DFT results

Ni2CuIn (I-4m2), (100) surface, 3.7 Å film
functional: DFT-PBEsol
calculated band gap: 0.00 eV